Computed values

Task: estimate the MS2 result for SnPb3Se2Te2 (I4/mmm, tetragonal) (remark: doubtful: it includes the strain energy of another functional's geometry).
Answer: enthalpy of mixing ΔH_mix from the P4/mmm end members Pb2SeTe and Sn2SeTe -3.145 meV/atom